First-principles data

We ran rev-vdW-DF2 on Cl in place of one Si atom in the top plane of the Si-terminated C49-TiSi2(021) surface (axes a < c < b, Cl relaxes off the site) (remark: this method missed its lab check on pure metals; the real surface would probably be partly covered by its own adatoms) and found that its E_sub (Cl from HCl(g) − ½H2(g), Si to Si(s)) is -1.49 eV and its energy of the impurity at this site relative to the same kind of site 5.4 Å deep (negative means more stable here) is -4.04 eV.
When Ti in place of one Si atom in the top plane of the Mo/Si-terminated tetragonal MoSi2(110) surface is calculated with r2SCAN+rVV10 on rescaled rev-vdW-DF2 geometries (remark: the same calculation in rev-vdW-DF2 missed its lab check on pure metals), the formation energy of substitutional Ti on the Si site (referenced to the elemental solids) is -0.39 eV and the energy of the impurity at this site relative to the same kind of site 4.5 Å deep (negative means more stable here) is -1.24 eV.
We ran r2SCAN+rVV10 on rescaled rev-vdW-DF2 geometries on one indium atom incorporated in MnP-type RhSi at the silicon lattice site 4.2 Å below the (011) surface terminated by silicon (shortest axis b, longest axis c) (remark: the same calculation in rev-vdW-DF2 missed its lab check on pure metals) and found that its substitutional incorporation energy (In source: gaseous InH3 minus 3/2 H2, Si sink: crystalline Si) is 0.06 eV.
We ran RPBE on r2SCAN geometries on Ti substituting for W in amorphous WSi2 (mean across local environments, one per site) (remark: not checked against measurements; a learned potential made the glass) and found that its substitution energy with bulk Ti and bulk W as reference states is -0.96 eV.